KSrAs (P4/nmm) by r2SCAN+rVV10 → crystallographic density Dx 3.56 g/cc, cohesive energy Ec 2.90 eV atom⁻¹
AsSY (P4/nmm) by r2SCAN meta-GGA → V/N 20.7 Å^3/atom
Cs2Te2 (Cmmm) by r2SCAN+rVV10 → V/N 44.2 Å^3/atom
LiNb2O4 (Pmma) by r2SCAN meta-GGA (remark: the magnetic order is undecided) → highest magnetic moment on any atom 0.14 μB, saturation magnetization 0.00 T, magnitude of the spin polarization at the Fermi level 0.0 %, energy of the lowest non-ferromagnetic order relative to the ferromagnetic state 0.0 meV per magnetic atom
LiAg2 (I4/mmm) by GGA-PBEsol → lowest principal resistivity ρ_min at 300 K (phonon scattering only) 3.31 μΩ-cm, maximum-to-minimum directional resistivity ratio 1.95, resistivity due to phonon scattering at 77 K, calculated with Ziman's formula 0.67 μΩ-cm, temperature coefficient of resistivity (TCR) due to electron-phonon scattering at 300 K 0.37 % per K, Drude relaxation time at 300 K 19.7 fs, Drude plasma frequency ωp from PBEsol 7.93 eV
AlBe3Pd2Rh2 (P4/mmm) by GGA-PBEsol → theoretical E_gap 0.00 eV
F8Hg2Zr (I-42m) by HSE06 hybrid DFT → theoretical minimum vertical gap between the valence and conduction bands 4.96 eV
Li5O5Pa (C2/m) by DD-r2SCANH with spin-orbit coupling → theoretical E_gap 6.07 eV
ILa2 (P-3m1) by r2SCAN meta-GGA → theoretical E_gap 0.00 eV
GeMgNi (Pnma), element: Ge by a learned potential, harmonic, on a structure that the potential relaxed and DFT didn't → frequency of the softest zone-centre optic mode with a machine-learning interatomic potential (negative when imaginary) 85 1/cm, highest Γ-point phonon frequency without LO-TO splitting (machine-learning potential) 285 1/cm, lowest vibrational wavenumber among modes that double the unit cell (machine-learned force field, negative when imaginary) 59 1/cm, largest imaginary phonon frequency from a machine-learning potential (given as negative, 0 if none) 0 1/cm, MLIP maximum phonon frequency 303 1/cm, average phonon frequency from a machine-learning interatomic potential 186 1/cm
CoLiMg2O4 (Cmmm) by r2SCAN+rVV10 → crystallographic density Dx 4.33 g/cc, decomposition energy (negative if stable) 10 meV per atom, cohesive energy Ec 5.11 eV atom⁻¹
sodium aluminum tetrafluoride (NaAlF4) (P2_1/c) by r2SCAN meta-GGA → formation energy -3.60 eV atom⁻¹
In2NaSn (P4/mmm) by r2SCAN meta-GGA → ωp,min over all directions 7.56 eV, maximum plasma frequency over all directions 8.52 eV, root-mean-square band velocity at EF 13.12 10⁵ m/s, resistivity–mean free path product 10.8 10⁻¹⁶ Ω m², ρ × λ (best axis) 9.6 10⁻¹⁶ Ω m², ρλ figure of merit along the least favorable axis 11.5 10⁻¹⁶ Ω m²
CdHg2 (I4/mmm), wavelength: 633, thickness: 10 by r2SCAN meta-GGA → C* (CIE L*C*h) 4, α_sol (flat surface) 20 %, daylight transmittance at a film thickness of 10 nm 27 %, photon-energy span of the hyperbolic band 0.00 eV, absolute reflectance anisotropy between polarizations at 633 nm 22 points
SnGeI4 (P2/c) by HSE06 hybrid DFT → theoretical E_gap 1.73 eV
CKO2Ti2 (P-3m1) by r2SCAN meta-GGA → formation energy -2.11 eV atom⁻¹